Calculated properties

Within rVV10, Se-site In (site 1 of 2) in triclinic selenium disulfide (SeS2) [P1] (substituted fraction x = 1/12) (remark: doubtful: the moment doesn't fit the electron count, so bands are partly filled on this k-mesh) is found to have a total magnetic moment per cell of 0.512 μB and a largest atomic spin magnetic moment of 0.062 μB.
O-site C (4-fold site) in antiferrodistortive strontium titanate (substituted fraction x = 1/24) was studied in SOGGA, where its total magnetic moment per cell equals 2 μB and its largest atomic spin magnetic moment equals 0.673 μB.
Cu-site Co in stannite copper cadmium tin selenide (substituted fraction x = 1/8) was studied in PBEsol (remark: doubtful: the moment doesn't fit the electron count, so bands are partly filled on this k-mesh), where its total magnetic moment per cell equals 2.347 μB and its largest atomic spin magnetic moment equals 1.808 μB.
Se substituting for I (4-fold site) in BaI2 [P31m] (1 in 18) was studied in TPSS, where its total magnetic moment per cell equals 1 μB and its largest atomic spin magnetic moment equals 0.398 μB.
Within PBEsol, Ta-site Zr (site 2 of 2) in hexagonal CaTa4O11 [P6322] (substituted fraction x = 1/8) (remark: doubtful) is found to have a total magnetic moment per cell of 0.252 μB and a largest atomic spin magnetic moment of 0.022 μB.
Within PBEsol, C-site P (4-fold site) in rhombohedral Al6C3N2 [R-3m] (substituted fraction x = 1/12) (remark: doubtful) is found to have a total magnetic moment per cell of 0.117 μB and a largest atomic spin magnetic moment of 0.002 μB.
Si-site Nb (site 1 of 2) in two-layer pseudowollastonite (calcium metasilicate) (substituted fraction x = 1/6) was studied in r²SCAN, where its total magnetic moment per cell equals 1 μB.
Ba-site Rb (site 2 of 3) in tetragonal Ba5Hf4S13 [I4/mmm] (substituted fraction x = 1/10) was studied in PBEsol (remark: doubtful), where its total magnetic moment per cell equals 0.459 μB and its largest atomic spin magnetic moment equals 0.045 μB.
Ag-site Ti in chalcopyrite silver gallium sulfide (substituted fraction x = 1/8) was studied in r²SCAN (remark: doubtful: the moment doesn't fit the electron count, so bands are partly filled on this k-mesh), where its total magnetic moment per cell equals 2.198 μB and its largest atomic spin magnetic moment equals 1.545 μB.
Al-site Be (site 2 of 2) in monoclinic monocalcium aluminate (CaAl2O4) [P21/m] (substituted fraction x = 1/8) was studied in DD-r2SCANH (remark: doubtful), where its total magnetic moment per cell equals 1 μB.
Within r²SCAN, a neutral Ti interstitial in CuTi2O5 [C2/c] (32-atom cell) is found to have a total magnetic moment per cell of 0.000 μB and a largest atomic spin magnetic moment of 0.000 μB.
Within r2SCAN+D4, Si substituting for B in HZn2BO4 [P21] (12.5% Si) is found to have a total magnetic moment per cell of 1 μB and a largest atomic spin magnetic moment of 0.110 μB.